Formula & Space group & Case & Theory & Remark & Result \\
\hline
monoclinic HfO2 & P21/c & Sn on Hf's site next to interstitial O, charge -1, spin 1/2, about C1 symmetry, nucleus: Sn with 7 O at 2.03 to 2.29 Å, part of the defect, 3.62 Å from the atom with the most spin & DD-PBE0 on HSE06 geometries & this charge is never the stable one & net spin on the atom (in its Voronoi cell) 0.000 electrons \\
titanium aluminum nitride (Ti2AlN) & P63/mmc, no. 194 & interstitial B, most stable site, B next to 3 Al and 6 Ti, B taken from α-rhombohedral B & r2SCAN+rVV10 on rescaled r2SCAN geometries & not checked against measurements & solution energy (without zero-point energy) 0.77 eV \\
c-In2O3 & - & In-site Ru, on the In site with 6 O neighbours at a mean 2.18 Å, net spin 3 μB at charge +2 and 2 μB at charge +1 & HISS & such values missed their lab check & relaxation energy (charge +2, from the geometry of charge +1) 0.82 eV; Huang Rhys factor (charge +2, from the geometry of charge +1) 16; effective phonon energy (charge +2, along the +2/+1 configuration coordinate) 46 meV; relaxation energy (charge +1, from the geometry of charge +2) 0.83 eV; Huang Rhys factor (charge +1, from the geometry of charge +2) 16; effective phonon energy (charge +1, along the +2/+1 configuration coordinate) 46 meV \\
near-interface O vacancy complexed with 2 H atoms for SiO2 on the polar faces of Al0.25Ga0.75N & - & 1.0 Å into the amorphous SiO2 from interface 1, the metal face, (0001), of Al0.25Ga0.75N against SiO2 & HISS & one site in one model; the passivant doesn't stay bonded at the defect; includes a wider rearrangement of the stack; the same calculation in HSE06 missed its lab check & transition level above valence band of Al0.25Ga0.75N (+4/+2) 1.67 eV \\
V_O near the nitrided SiO2/polar-face 4H-SiC interface & - & 0.6 Å into the amorphous SiO2 from interface 2, the C face, (000-1), of 4H-SiC against nitrided SiO2, total charge +1, reaction: among the atoms of Si-H-C, a step that breaks C-H and forms C-Si and O-H & HISS & one path at one site in one model; the products have a lower arrangement; not checked against measurements & reaction energy (final less initial state) -0.46 eV \\
near-interface V_Ga, fully strained (pseudomorphic) Al0.5Ga0.5N on GaN(0001) & - & 6.2 Å into the GaN from interface 1, the Ga face, (0001), of GaN against Al0.5Ga0.5N, at a site bonded to 4 N & TASK & one site in one model; the same calculation in HSE06 missed its lab check & transition level above valence band of GaN (0/-1) 0.86 eV; transition level above valence band of GaN (-1/-2) 1.31 eV; transition level above valence band of GaN (-2/-3) 1.74 eV \\
clean Cu(111) & - & C atom (bonded to 2 H and 2 C) of intact adsorbed (3-dimethylaminopropyl)dimethylindium, coverage 1.14 per nm² & r2SCAN+rVV10 & partly dissociated, with a bond stretched by over 18%; at best metastable, as a reacted form is lower & shortest bond length C-H 1.09 Å; longest bond length C-H 1.12 Å; shortest bond length C-C 1.51 Å; longest bond length C-C 1.52 Å; height above the adsorbate-free surface's top heavy atom 3.0 Å \\
amorphous In-Ga-Zn oxide (In:Ga:Zn = 1:2:1) & - & O atom (bonded to 2 Ga and 1 Zn at 1.80 to 1.94 Å), defect-free, quenched sample 5 & HSE06 on r2SCAN geometries & such values missed their lab check; a learned potential made the glass & quadrupole coupling C_Q of ¹⁷O 5.12 MHz \\
bilayer van der Waals heterostructure of CdCl2 on GaSe with parallel AbbA BcA stacking & - & sites lettered from the bottom, anions in capitals, strained to a common lattice & rev-vdW-DF2 with spin-orbit coupling & not checked against measurements & calculated band gap 1.54 eV \\
cleavage of hydrogen from surface-bound CH3CCHCCH, with CH2CCHCCH and H both staying adsorbed, on NiAl(100) terminated by aluminum & - & - & optB88-vdW//rev-vdW-DF2 & not checked against measurements & reaction energy (each species adsorbed separately) -0.03 eV \\
O vacancy near the interface of nitrided SiO2 on Si0.75Ge0.25(110) strained to Si & - & 3.4 Å into the amorphous SiO2 from interface 1, at a site bonded to 2 Si & hybrid DFT (HSE06) & one site in one model; one charge is only metastable; this method missed its lab check & transition level above valence band of Si0.75Ge0.25 (+2/+1) -0.20 eV; transition level below conduction band of Si0.75Ge0.25 (+2/+1) 1.09 eV; transition level above valence band of amorphous SiO2 (+2/+1) 3.62 eV; transition level below conduction band of amorphous SiO2 (+2/+1) 3.86 eV; transition level above valence band of Si0.75Ge0.25 (+2/0) -0.97 eV; transition level below conduction band of Si0.75Ge0.25 (+2/0) 1.86 eV \\
dissociation of SiFN(CH3)2* into SiN(CH3)2* and F* on the Si-terminated HfSi(210) surface (lattice parameters b < c < a) & - & - & harmonic transition-state theory on rev-vdW-DF2 & this method missed its lab check on barriers & log10 of the forward rate constant in s⁻¹ (200 °C) 7.4; log10 of the forward rate constant in s⁻¹ (300 °C) 8.4; log10 of the forward rate constant in s⁻¹ (400 °C) 9.1; log10 of the backward rate constant in s⁻¹ (300 °C, per site at unit coverages) 6.9 \\
diamond cubic Si & Fd-3m, no. 227 & defect pair of a substitutional Zn atom and interstitial Li, charge 0, spin 1/2, about C1 symmetry & hybrid DFT (HSE06) & probably depends on the cell's size & net spin on all the Li atoms 0.01 electrons; net spin on all the Si atoms 0.90 electrons; net spin on all the Zn atoms 0.09 electrons \\
reaction Ti(CH3CH(CH3)O)2* + H* → Ti(CH3CH(CH3)O)* + CH3CH(CH3)OH* on Si/Ti-terminated Ti5Si3(0001) & - & - & RPBE//rev-vdW-DF2 & the program warned about an electronic state & activation barrier from the separately adsorbed reactants 3.00 eV \\
interfacial O vacancy in Al-doped HfO2/SiO2 on Si(001) & - & 0.8 Å into the amorphous SiO2 from interface 2, the first interface of SiO2 with HfO2, total charge 0, reaction: Si-Si + H2O → Si-OH + H-Si & RPBE + transition-state theory with a kT/h prefactor & one path at one site in one model; an end point may not be fully relaxed; not checked against measurements & log10 of the zero-point-corrected forward rate per second (at 125 °C) -5.2; log10 of the zero-point-corrected forward rate per second (at 400 °C) 2.4; log10 of the zero-point-corrected reverse rate per second (at 125 °C) -16.6; log10 of the zero-point-corrected reverse rate per second (at 400 °C) -4.3 \\
amorphous In-Zn oxide (In:Zn = 1:1) & - & O atom (bonded to 3 In and 1 Zn; 3.67 Å from the defect) at an O vacancy (charge +2; the missing O was bonded to 2 In and 2 Zn; nearest metals Zn at 2.4 Å, In at 2.5 Å, Zn at 2.7 Å, In at 2.8 Å and Zn at 2.9 Å) & DFT (r2SCAN) & not checked against measurements; a learned potential made the glass; without the cell's charged background, about 0.2 eV higher per unit of positive charge; with the core hole its sign may differ & initial-state O 1s binding-energy shift (relative to its element's mean in the defect-free film) 0.76 eV; initial-state O 1s binding-energy shift (relative to the same atom without the defect) 0.28 eV \\